Compound & Symmetry & System & Functional & Result \\
\hline
Mo & Im-3m & substitutional-interstitial Ru-O pair (Ru on the Mo site), pair at 2.75 Å in a cell of 108 lattice sites, no bridging host atoms, 5 Mo in the first shell of O & r²SCAN & change in relaxation volume upon pair formation 0.7 Å3; maximum host-atom displacement 0.32 Å; partial charge on ruthenium from Bader analysis -0.75 e; closest Ru-Mo contact 2.63 Å; distance of the ruthenium atom from its nominal lattice position 0.16 Å; partial charge on oxygen from Bader analysis -1.24 e \\
Ru & P6_3/mmc & substitutional-interstitial W-H pair (W on the Ru site), separated by 3.57 Å, 2 host atoms adjacent to both, 6 Ru around H, 96-site supercell & r²SCAN & change in relaxation volume upon pair formation -0.1 Å3; maximum host-atom displacement 0.04 Å; partial charge on tungsten from Bader analysis 0.88 e; closest W-Ru contact 2.65 Å; distance of the tungsten atom from its nominal lattice position 0.01 Å; partial charge on hydrogen from Bader analysis -0.20 e \\